compound & space group & system & functional & remark & result \\
\hline
MnTiZr$_{2}$S$_{6}$ & R3, no. 146 & - & DFT-HSE06 & doubtful & largest spin moment on one atom 4.280 μB \\
RuTaB & Pmma, no. 51 & neutral Ta-site vacancy (11-fold site), 36-atom simulation cell, with respect to the elemental phases & DFT-HSE06 & doubtful: it includes the strain energy of another functional's geometry & formation energy 3.53 eV \\
V$_{2}$Cu$_{3}$O$_{8}$ & - & (001)-oriented slab, around 12 angstroms thick, outermost oxygen swapped out for sulfur & optPBE-vdW & - & work function 5.85 eV \\
Al$_{5}$Mn$_{2}$Sc(100) surface & I4/mmm, no. 139 & 3.9 Å thin film & DFT-r2SCAN & - & spin polarisation near the Fermi level -15.98 %; largest spin moment on one atom 4.041 μB \\
BiBa$_{4}$I$_{5}$ & Immm, no. 71 & neutral I-site vacancy (4-fold site), 30-atom simulation cell, with respect to the elemental phases & DFT-PBEsol & - & formation energy 3.63 eV \\
Mo$_{4}$W$_{2}$TaTi$_{2}$(001) surface & C2/m, no. 12 & 20.1 Å thin film & MACE-MPA-0 (machine-learned potential) & - & surface energy 2.67 J/m² \\
In3PAs2 & P3m1 & neutral As vacancy (site 1 of 4), 48-atom cell & HISS & doubtful & net spin moment of the cell 0.500 μB; largest spin moment on one atom 0.049 μB \\
SnRuMg$_{2}$ & P6$_{3}$/mmc, no. 194 & - & DFT-PBEsol & - & elastic constant C33 128.5 GPa; elastic constant C44 31.83 GPa; Poisson's ratio (Hill average) 0.314; longitudinal speed of sound in a polycrystal 4.958 km/s; transverse speed of sound in a polycrystal 2.581 km/s; elastic Debye temperature 321.9 K \\
CuNi$_{4}$Ta & F-43m, no. 216 & - & DFT-r2SCAN & - & lattice constant a 6.553 Å \\
Al$_{2}$Ni & Fm-3m, no. 225 & - & DFT-r2SCAN & - & lattice constant a 5.634 Å; density 4.184 g/cm³; mean distance to the nearest neighbour 2.440 Å; mean distance from Ni to its 8 nearest neighbours 2.440 Å \\
Al$_{3}$In$_{2}$RhY$_{3}$ & P-62m, no. 189 & - & DFT-PBEsol & - & volume 21.2 Å³ per atom \\
PtNbS$_{4}$ & P-3m1, no. 164 & Cl incorporated on the S sublattice (next to 3 Nb), 1 in every 16 substituted & optB88-vdW & - & density of states within about 0.4 eV of the Fermi level 0.336 states/eV per atom \\
GaNiZr$_{4}$ & P4/mcc, no. 124 & - & DFT (LDA) & - & density of states within about 0.4 eV of the Fermi level 1.270 states/eV per atom \\
orthorhombic RuB$_{2}$ & - & Si incorporated on the Ru sublattice, dopant: Si, 25% & DFT-r2SCAN & - & density of states within about 0.4 eV of the Fermi level 0.316 states/eV per atom \\
Sn$_{2}$CaTe$_{3}$ & - & (001)-oriented slab, parent-cubic {110} orientation, thickness of about 13 Å, with replacement of the outermost tellurium by selenium & DFT-r2SCAN & - & electron affinity 4.33 eV \\
ordered PbS$_{0.5}$Se$_{0.5}$(110) surface & I4$_{1}$/amd, no. 141 & 6.4 Å thin film & DFT-HSE06 & doubtful: it includes the strain energy of another functional's geometry & surface energy 0.57 J/m² \\